{"formula": "Mg2ZrTiO6", "sg": "C2/m", "xc": "DFT-r2SCAN", "volume per atom [Å3/atom]": 11}
{"formula": "NiAs-type IrSn", "sg": "P63/mmc", "case": "+1.5% biaxial strain in the (11-20) plane", "xc": "MACE-MPA-0 (machine-learned potential)", "elastic strain energy [meV per atom]": 5.533, "average in-plane normal stress (+ tensile, − compressive) [GPa]": 2.878}
{"formula": "CoZrF6", "sg": "R-3", "case": "at 3 GPa", "xc": "HISS", "computed band gap [eV]": 6.6}
{"formula": "AlNiMoTi", "sg": "F-43m, no. 216", "xc": "DFT-HSE06", "formation enthalpy [eV atom⁻¹]": -0.2}
{"formula": "ordered W0.25Mo0.75S2", "sg": "P-6m2, no. 187", "case": "+2.25% [1-100]/[0001] shear strain", "xc": "r2SCAN+D3(BJ)", "remark": "without LO-TO splitting", "top zone-centre optical mode [cm^-1]": 476}
{"formula": "TiHfSe2Te2", "sg": "P-3m1, no. 164", "case": "uniaxially strained by +0.5% along [11-20]", "xc": "r2SCAN+D3(BJ)", "remark": "without LO-TO splitting", "top zone-centre optical mode [cm^-1]": 273}
{"formula": "Pt4Cu", "sg": "I4/m", "xc": "r2SCAN+D3(BJ)", "volume per atom [Å3/atom]": 14}
{"formula": "Cd2SnSiAs4", "sg": "I-4", "xc": "DFT-r2SCAN", "min. optical phonon freq. at Γ (imag. as negative) [cm^-1]": 47.19}